Computed values

| crystal | case | functional | remark | result |
|---|---|---|---|---|
| clean Si0.5Ge0.5(001)-(2×1) surface of a layer commensurate with the silicon lattice (−2.0% in-plane strain) | reaction SiH4(g) → SiH3* + H* (dissociative adsorption) at the two atoms of one dimer (bare Si and bare Si), cell cross-section 2.36 nm² parallel to the surface | r2SCAN+rVV10 | this method missed its lab check on barriers; one random arrangement of the alloy | activation energy from the adsorbed state 0.42 eV; ETS − E(separated reactants) -0.09 eV; reverse activation barrier Ea(rev) 2.09 eV; effective energy barrier (largest climb from any state to any later state on the path) 0.42 eV |
| (40-43)[1-210] STGB in hcp Ru | - | RPBE | not checked against measurements | work of separation into two free surfaces 4.03 J/m² |
| C2H4(a) → CH2CH(a) + H(a) on the Al-terminated (001) face of θ-CuAl2 | - | optB88-vdW//rev-vdW-DF2 | not checked against measurements | reaction energy for separately adsorbed reactants and products 0.02 eV |
| clean (111) facet of Cu2O | ordered monolayer of C6H6O (R-OH → RO* + H*, R = phenyl, H* on a surface anion), 4.84 molecules per square nanometre, with 3 in the computational cell | rev-vdW-DF2 | this kind of calculation missed its lab check; such tilts were far too large; a non-stoichiometric surface may be more stable; not every molecule is bonded to the surface; protons moved, so the layer isn't quite the equation's product; includes a rearrangement of the surface | average inclination of the tails to the substrate normal 38 degrees |
| gas-phase dissociative electron attachment e⁻ + Se(OH)(OMe) → Se(OH)⁻ + OCH3 | - | r2SCAN-D4//ωB97X-D3(BJ) | not checked against measurements | Eth (thermochemical, 0 K) 0.58 eV |
| dissociation of an isolated MoSCl2 molecule into MoSCl and Cl⁻ upon capture of a free electron | - | B2GP-PLYP-D3(BJ)//ωB97X-D3(BJ) | not checked against measurements; spin-contaminated | Eth (thermochemical, 0 K) 0.71 eV |
| gas-phase ion-pair formation e⁻ + GaMe(NMe2)2 → Ga(NMe2)2⁺ + CH3⁻ + e⁻ | - | PBE0-D3(BJ)//ωB97X-D3(BJ) | not checked against measurements | Eth (thermochemical, 0 K) 9.48 eV |
| gaseous SiMe2(OSiH3)⁻ | singlet, anion of: dimethyl(siloxo)silicon | ωB97X-D3(BJ) | - | central atom–ligand distance d(Si–C) 1.937 angstrom; central atom–ligand distance d(Si–O) 1.778 angstrom; C-Si-C angle (at the central atom) 97 degrees; smallest C-Si-O angle (at the central atom) 97 degrees; largest C-Si-O angle (at the central atom) 98 degrees |
| the transition state of the gas-phase ligand exchange GaF3 + AlH3 → GaHF2 + AlH2F | singlet path, step 2 of 2 | ωB97X-D3(BJ) | - | Al-F bond distance (bond that forms during the reaction) 1.70 angstrom; Mayer bond index of the Al-F bond that the reaction creates 0.87 |
| La-doped wurtzite Al0.67Sc0.33N with La on 8.33% of cation sites | (0001) growth plane, -1% biaxial strain, disorder represented by a single quasi-random Al28Sc16La4N48 supercell | LDA | not checked against measurements | piezoelectrically stiffened longitudinal sound velocity along the c axis 8.12 km s⁻¹ |
| transition state for formation of Mo(SiCl3)Cl3 and HCl from MoCl4 and SiHCl3 by homogeneous vapor-phase silylation | on the triplet potential energy surface | ωB97X-V | - | breaking molybdenum–chlorine bond distance 2.51 angstrom; Mayer bond order of the breaking Mo–Cl bond 0.69; breaking hydrogen–silicon bond distance 1.81 angstrom; Mayer bond order of the breaking H–Si bond 0.27; length of the developing molybdenum–silicon bond 2.73 angstrom; Mayer bond index for the forming Mo-Si bond 0.63 |
| La on Mo's site in a stack of amorphous Al2O3 between Mo(110) electrodes | interface 1, 0.8 Å from the electrode's outermost plane, site bonded to 3 Al and 10 Mo, 8.9×10¹³ /cm² | HSE06 | one site in one model | Bader charge on La 0.93 e |